According to DFT-PBEsol, randomly distributed Al vacancies in IrAl in Pm-3m, no. 221 (6.1 per 100 lattice sites, or 12% of the Al sites) has a density of 13.8 g/cm³ and a (V − V_perfect)/V_perfect at equal number of lattice sites (uncertainty ≥ 0.5 pp) of -3.2 %.
According to r2SCAN+rVV10, tetragonal (P42/nmc) Hf0.5Zr0.5O2 with Gd on 6.25% of the cation sites, Ga on 6.25% of the cation sites and compensating vacancies on 3.12% of the O sites (stress-free, one quasi-random Hf14Zr14Gd2Ga2O62 cell) has a density of 8.145 g/cm³ and an effective infrared-active mode frequency of 251 1/cm.